CCSD(T)//ωB97X-D3(BJ) gives the dissociation of gaseous CF3CF=CHF into CHFCFCF2 and F (parent molecule: (Z)-1,2,3,3,3-pentafluoropropene) (remark: not checked against measurements) a bond dissociation energy at 0 K of 5.11 eV.

r2SCAN molecular dynamics gives the recoil ejection of Hf from the surface of bare (-111)-oriented monoclinic HfO2 surface (individual trajectory of hafnium recoiling perpendicularly outward from 0.91 Å below the slab's highest atom, initial kinetic energy 17.38 eV, 6 Hf–O bonds to the surface, 0 K, 1.31 nm² cell) a largest displacement in the slab (as the HfO2 comes clear) of 0.69 Å.

rev-vdW-DF2 predicts that atomic Al adsorbed on Al/Ni-terminated NiAl(110) precovered with 3.2 I per nm² (lateral cell area: 0.94 nm²) has a shortest bond from adsorbate Al to surface Ni of 2.37 Å and a shortest bond from adsorbate Al to surface Al of 2.84 Å.

PBEsol ΔSCF on r2SCAN geometries predicts that Ge on Y's site in cubic Y2O3 [Ia-3] (charge +1, on the Y site with 6 O at 2.25 to 2.33 Å, atom: O with 3 Y at 2.16 to 2.18 Å and 1 Ge at 2.79 Å, 2.8 Å from the defect) (remark: such values missed their lab check) has a core-level O 1s binding-energy shift (relative to the perfect crystal) of -0.23 eV.

detailed balance with unit sticking on RPBE//rev-vdW-DF2 gives adsorbed CHCCHCO on Co(0001) (remark: the same calculation in rev-vdW-DF2 missed its lab check on binding energies) a log10 of the desorption rate constant in s⁻¹ (200 °C) of -4.2, a log10 of the desorption rate constant in s⁻¹ (300 °C) of 0.0 and a log10 of the desorption rate constant in s⁻¹ (400 °C) of 2.9.

HSE06 ΔSCF predicts that a Ga atom (bonded to 3 O at 1.83 to 1.98 Å and 1 N at 1.89 Å; bonded to the added N; 3.9 Å into the amorphous InGaZnO4 from the interface) at an O vacancy with added N (charge -1; 2.5 Å into the amorphous InGaZnO4 from the interface) in a stack of Al2O3 on InGaZnO4 (both amorphous) (remark: atoms' shifts narrowly missed their lab check; one small model of the interface; includes a wider rearrangement of the stack) has a core-level Ga 2p binding-energy shift (relative to the same atom without the defect) of -0.67 eV.

rev-vdW-DF2 predicts that Mo(C2H5)Br3 adsorbed on Mo(110) (remark: this method missed its lab check; some starts fell apart, so it may be short-lived) has a formation energy (against Mo(s), HBr(g), CH4(g) and H2(g)) of -4.44 eV.

LAK on r2SCAN geometries predicts that an O atom (bonded to 1 In, 1 Ga and 1 Zn at 1.83 to 2.08 Å) in amorphous In-Ga-Zn oxide (In:Ga:Zn = 3:1:2) (defect-free, quenched sample 7) (remark: such values missed their lab check; a learned potential made the glass) has a quadrupole coupling C_Q of ¹⁷O of 4.65 MHz.

B2GP-PLYP-D3(BJ)//ωB97X-D3(BJ) gives the electron-impact fragmentation of CF2I gas into the cation CF2⁺ and the atomic anion I⁻ (remark: not checked against measurements) a thermochemical threshold energy at 0 K of 9.15 eV.

r2SCAN with HSE06 band edges predicts that As in an interstitial position (As_i) in ZrHfO4 [Cmmm] (remark: a lower state may be missing; the carriers may be the host's own; a charge may not be stable) has a lowest stable charge of -5 e.

HSE06 on r2SCAN+rVV10 geometries predicts that wurtzite GaN with Sc on 16.7% of the cation sites (stress-free, one quasi-random Ga40Sc8N48 cell, uniform polarization reversal through the layered hexagonal structure) has a calculated band gap (at the transition state) of 2.77 eV.

PBE0-D3(BJ)//ωB97X-D3(BJ) gives gaseous SnCl3(NEtMe) (name: trichloro(ethylmethylamido)tin) (remark: not checked against measurements; the ion is at best metastable) an adiabatic ionization energy of 8.04 eV.

optB88-vdW//rev-vdW-DF2 predicts that CHC(O)CHCC(C)CC adsorbed on Ru(10-11) (remark: the same calculation in rev-vdW-DF2 missed its lab check) has a formation energy (against CH4(g), H2O(g) and H2(g)) of 9.37 eV.

r2SCAN+rVV10 gives a restructured hexagonal La2O3(0001) surface, hydroxylated with OH groups, onto which 0.8 HCl per nm² have been adsorbed (A = 1.20 nm² per surface cell) (remark: from a provisional projection) a mean ICOHP of the intact back bonds to O before the modification (surface La bonded to 1 Cl of the added atoms) of -3.46 eV and a mean ICOHP of the intact back bonds to O after the modification (surface La bonded to 1 Cl of the added atoms) of -3.07 eV.

DFT-LDA gives Sr-doped polar orthorhombic Hf0.5Zr0.5O2 (Pca2₁) with Sr on 3.12% of cation sites and charge-compensating vacancies on 1.56% of O sites (mechanically free, single Zr16Hf15SrO63 SQS, monodomain, long axis as 1, polarization as 3, sign of P taken from the fluorite reference) (remark: not checked against measurements) an elastic constant C44 of 88 GPa, an elastic constant C55 of 88 GPa and an elastic constant C66 of 122 GPa.

r2SCAN on HSE06 geometries predicts that an O-site vacancy next to Zr on the Si site (VO–ZrSi) in α-quartz SiO2 (charge +1, spin 1/2, about C1 symmetry, nucleus: O with 1 Si at 1.63 Å and 1 Zr at 1.89 Å, 4.57 Å from the atom with the most spin) (remark: this charge is never the stable one; in a test radical the isotropic part was over 25% off the all-electron value) has an isotropic ¹⁷O hyperfine coupling a of -1.48 MHz and an axial ¹⁷O hyperfine coupling b (A∥ = a + 2b) of -2.39 MHz.